Simulation summary

Calculations on TaBr* on Si-terminated TaSi2(10-12) with rev-vdW-DF2 yield a shortest bond from adsorbate Ta to surface Si of 2.55 Å, a shortest bond from adsorbate Ta to surface Ta of 3.15 Å and a Ta-Br bond length within the adsorbate of 2.45 Å.